Calculations on the titanium–zinc neutral-atom pair in isolation (lowest-lying state found, measured from the free-atom dissociation limit) with scalar-relativistic r2SCAN (remark: not checked against measurements; r2SCAN's free Ti atom has a configuration that isn't the lowest in CCSD(T)) yield a potential energy of interaction with the atoms 0.9 Å apart of 133.2 eV, a potential energy of interaction with the atoms 1 Å apart of 85.25 eV, a potential energy of interaction with the atoms 1.1 Å apart of 54.89 eV, a potential energy of interaction with the atoms 1.2 Å apart of 35.81 eV, a potential energy of interaction with the atoms 1.3 Å apart of 23.84 eV and a potential energy of interaction with the atoms 1.4 Å apart of 15.93 eV.